DFT results

MgHgS$_{2}$ (magnesium mercury sulfide) in Pmn2$_{1}$, no. 31 (cell parameters taken from MgHgSe$_{2}$) was studied in SevenNet-l3i5 (machine-learned potential) (remark: without LO-TO splitting), where its top zone-centre optical mode equals 295 cm⁻¹.

BaTa$_{2}$S$_{6}$ (barium tantalum sulfide) in P$\bar{3}$1m, no. 162 was studied in BLYP (remark: without LO-TO splitting), where its top zone-centre optical mode equals 374 cm⁻¹.

Zn$_{5}$In$_{2}$S$_{8}$ (zinc indium sulfide) in I$\bar{4}$m2, no. 119 was studied in PET-OMat-S (machine-learned potential) (remark: without LO-TO splitting), where its top zone-centre optical mode equals 325 cm⁻¹.

Within PBEsol, CdSnF$_{6}$ (cadmium tin fluoride) in Fm$\bar{3}$m, no. 225 (cell parameters taken from CaSnF$_{6}$) (remark: without LO-TO splitting) is found to have a top zone-centre optical mode of 602 cm⁻¹.

GaAl5P5As in Cm was studied in GFN1-xTB (tight binding) (remark: without LO-TO splitting), where its top zone-centre optical mode equals 403 cm⁻¹.

Zr$_{3}$V$_{2}$Zn intermetallic in P4/mmm, no. 123 was studied in BEEF-vdW (remark: not the ground state; doubtful; without LO-TO splitting), where its top zone-centre optical mode equals 219 cm⁻¹.

Within SOGGA11, NbPt2 in Immm (+1.6% biaxial strain in the (001) plane) (remark: without LO-TO splitting) is found to have a top zone-centre optical mode of 166 cm⁻¹.

Within PBEsol, InHBr in C2/m, no. 12 (remark: without LO-TO splitting) is found to have a top zone-centre optical mode of 4133 cm⁻¹.

In$_{7}$N$_{2}$P$_{4}$As in R3m, no. 160 (-2.25% strain applied along the [11$\bar{2}$0] axis) was studied in PBEsol (remark: without LO-TO splitting), where its top zone-centre optical mode equals 503 cm⁻¹.

YZr$_{2}$N$_{3}$ (yttrium zirconium nitride) in I4/mmm, no. 139 (biaxially strained by +0.5% in the (001) plane) was studied in HSE06 (remark: without LO-TO splitting), where its top zone-centre optical mode equals 522 cm⁻¹.

Pb$_{5}$Se$_{3}$Te$_{2}$ in Immm, no. 71 was studied in PET-OMat-S (machine-learned potential) (remark: without LO-TO splitting), where its top zone-centre optical mode equals 135 cm⁻¹.

Within HSE06, AuZn5 in P-62m (at 7.5 GPa) (remark: without LO-TO splitting) is found to have a top zone-centre optical mode of 228 cm⁻¹.

Within N12, MgCl$_{2}$ (magnesium chloride) in I$\bar{4}$2d, no. 122 (remark: doubtful: it relaxed to a cell whose proportions differ from the given one's by over 8%; without LO-TO splitting) is found to have a top zone-centre optical mode of 353 cm⁻¹.

Within r2SCAN, Sr$_{2}$CaInN (strontium calcium indium nitride) in P4/mmm, no. 123 (remark: without LO-TO splitting) is found to have a top zone-centre optical mode of 264 cm⁻¹.

KRbLaYTe$_{4}$ in P2/m, no. 10 (biaxially strained by -1.6% in the (001) plane) was studied in HSE06 (remark: without LO-TO splitting), where its top zone-centre optical mode equals 171 cm⁻¹.

Within r2SCAN, ZnHgS2 in Pmn21 (-0.75% biaxial strain in the (001) plane) (remark: without LO-TO splitting) is found to have a top zone-centre optical mode of 331 cm⁻¹.